At the r²SCAN on HSE06 geometries level, the (Ca_Al + Ge_Al) complex in α-Al2O3 (charge +1, spin 1/2, about C1 symmetry, nucleus: Al with 6 O at 1.80 to 2.01 Å, 1.99 Å from the atom with the most spin) (remark: the isotropic part lacks core polarization) shows a ²⁷Al Fermi contact coupling A_iso of -13.3 MHz and a ²⁷Al anisotropic hyperfine constant b (A∥ = a + 2b) of 0.59 MHz.